Calculated properties

c-elemental silicon, substitutional S dopant complexed with a N interstitial defect, charge +1, Cs symmetry, atom: the defect's N, with 3 Si as neighbours | r²SCAN | highest local vibrational mode (LVM) frequency with only this atom allowed to move 954 1/cm | second-highest vibrational wavenumber from the single-atom partial Hessian (all other atoms frozen) 580 1/cm | ν̃_E (softest axis, all other atoms fixed) 250 1/cm
4H-carborundum, substitutional F impurity at the C site complexed with a C vacancy, 4H polytype, charge -1, C1 symmetry, atom: the defect's F, with 1 Si as neighbours | r²SCAN | highest local vibrational mode (LVM) frequency with only this atom allowed to move 650 1/cm | second-highest vibrational wavenumber from the single-atom partial Hessian (all other atoms frozen) 257 1/cm | ν̃_E (softest axis, all other atoms fixed) 237 1/cm
monoclinic hafnium dioxide (space group No. 14), substitutional C impurity at the O site complexed with a substitutional Si impurity at the Hf site, charge +3, at a 3-fold site of O, C1 symmetry, atom: the defect's C, with 2 O, 1 Si and 1 Hf as neighbours | r²SCAN | highest local vibrational mode (LVM) frequency with only this atom allowed to move 1056 1/cm | second-highest vibrational wavenumber from the single-atom partial Hessian (all other atoms frozen) 899 1/cm | ν̃_E (softest axis, all other atoms fixed) 585 1/cm
beta-trisilicon tetranitride, substitutional B impurity at the Si site, charge 0, Cs symmetry, atom: the defect's B, with 4 N as neighbours | r²SCAN | highest local vibrational mode (LVM) frequency with only this atom allowed to move 759 1/cm | second-highest vibrational wavenumber from the single-atom partial Hessian (all other atoms frozen) 747 1/cm | ν̃_E (softest axis, all other atoms fixed) 501 1/cm
α-quartz silicon(IV) oxide, substitutional C impurity at the Si site complexed with a substitutional Ga impurity at the Si site, charge 0, C1 symmetry, atom: the defect's C, with 3 O as neighbours | r²SCAN | highest local vibrational mode (LVM) frequency with only this atom allowed to move 1388 1/cm | second-highest vibrational wavenumber from the single-atom partial Hessian (all other atoms frozen) 1185 1/cm | ν̃_E (softest axis, all other atoms fixed) 672 1/cm